Computed values

When the (100) surface of barium strontium rhodium oxide (BaSrRhO3) (C2/m, #12) (6.5 Å slab) is calculated with MACE-MPA-0 (machine-learned potential), the surface energy γ is 0.52 J/m2.
When a neutral vacancy on the Pt sublattice (site 3 of 3) in palladium platinum germanide (PdPt3Ge2) (Pmc21, #26) (supercell of 24 atoms) is calculated with r2SCAN, the average displacement of first-nearest-neighbor atoms away from the defect site is -0.022 Å and the maximum displacement of a host atom from its unrelaxed position is 0.210 Å.
When Rb2PdSSe (Imm2, #44) is calculated with r2SCAN, the cell volume per atom is 28.0 Å³ per atom.
We ran PBEsol on Ta5Ru (C2/m) and found that its cell volume per atom is 16.8 Å³ per atom.
When Ga5AlN3Sb3 (Cm, #8) is calculated with HSE06, the cell volume per atom is 18.3 Å³ per atom.
When the (10-10) surface of BaNiGa2 (R-3m) (3.6 Å film) is calculated with PBEsol, the workfunction is 3.51 eV.
We ran optPBE-vdW on the (10-10) surface of Y3PtIn3Sn2 intermetallic (P-62m, #189) (19.5 Å slab) and found that its electronic density of states near the Fermi level (within about 0.2 eV) is 0.442 states/eV per atom.
We ran LDA on Ni3Co4Ru intermetallic (P4/mmm, #123) and found that its calculated band-gap energy is 0.00 eV.
We ran HSE06 on the (100) surface of MgAg2SiTe4 (I-42m) (15.7 Å film) and found that its ionization potential (IP) is 6.03 eV.
When InAlBSb3 (Imm2) is calculated with v2-sregTM, the electronic density of states near the Fermi level (within about 0.2 eV) is 0.046 states/eV per atom.
We ran r2SCAN on Hf2AlGa5 intermetallic (Cmmm, #65) and found that its calculated density is 9.100 g/cm³, its mean distance to the closest neighbouring atom is 2.729 Å, its unit cell dimension a is 5.491 Å, its cell length b is 8.894 Å, its unit cell dimension c is 5.475 Å and its average distance from Ga to its 12 nearest neighbors is 2.881 Å.
When the (110) surface of CoPt2Pd intermetallic (P4/mmm, #123) (7.6 Å slab) is calculated with r2SCAN, the electronic density of states near the Fermi level (within about 0.2 eV) is 0.904 states/eV per atom, the spin polarization near EF is -36.13 % and the highest spin moment of any atom is 2.321 Bohr magnetons.